At the PBEsol level, cubic perovskite LaAlO3 (-1.2% (111) biaxial strain) shows an energy relative to the unstrained cell of 4.975 meV/atom and a mean in-plane stress, positive in tension of -5.990 GPa. At the LDA level, Sr2MgWO6 in Fm-3m, No. 225 (external pressure of 2 GPa) (remark: doubtful) shows a mean electron effective mass of 1.05 m_e. At the LDA level, MgMn2Se4 in Fd-3m, No. 227 (ferromagnetic order) shows a largest spin moment on one atom of 2.102 μB. At the PBE level, a 2D sheet of TiSeTe shows a mean distance to the nearest neighbour of 2.629 Å, a height between the outermost atoms of 3.283 Å, a lattice constant a of 3.642 Å and a mean distance from the Ti site to its 6 nearest neighbours of 2.673 Å.